First-principles data

MS-PBEl gives BeZnGe2P2As2 (space group P1) (remark: doubtful) an electron band mass of 0.24 m0.

DFT-PBEsol gives BaPb2V6O18 (space group C2) (remark: doubtful) an electron band mass of 3.35 m0.

AM05 gives monoclinic strontium monoaluminate (SrAl2O4) (space group P21/m, no. 11) an electron band mass of 0.42 m0.

DFT-r2SCAN predicts that orthorhombic barium diazide (BaN6) (space group Fddd, no. 70) has an electron band mass of 0.84 m0.

DFT-PBEsol gives Mg2PbSiP4 (space group I-4) an electron band mass of 0.34 m0.

DFT-PBEsol predicts that tetragonal RbNaCa2AsSb (space group P4mm, no. 99) (remark: doubtful) has an electron band mass of 0.51 m0.

AM05+U gives tetragonal Mg2CdZn2Te5 (space group I-4m2, no. 119) an electron band mass of 0.13 m0.

SOGGA predicts that trigonal BSeF (space group P3m1, no. 156) (remark: doubtful) has an electron band mass of 0.38 m0.

mBEEF predicts that tetragonal KLi2SbS4 (space group I-42m, no. 121) has an electron band mass of 0.88 m0.

DFT-r2SCAN gives Pb2Hg4Se3S3 (space group P1) an electron band mass of 0.44 m0.

DFT (LDA) gives Al4GeAs2Se (space group I-42m) an electron band mass of 0.32 m0.

DFT (LDA) predicts that InAl3P2Sb2 (space group C2) has an electron band mass of 0.34 m0.

DFT-HSE06 predicts that monoclinic Y2AgAuS4 (space group Pm, no. 6) has an electron band mass of 0.34 m0.

mTASK predicts that trigonal Hf2TiSnC4 (space group P3m1, no. 156) has an electron band mass of 0.59 m0.

DFT-HSE06 gives orthorhombic In4AlP4As (space group Imm2, no. 44) an electron band mass of 0.10 m0.

DFT-r2SCAN predicts that orthorhombic SrInAgSe3 (space group Cmcm, no. 63) has an electron band mass of 0.11 m0.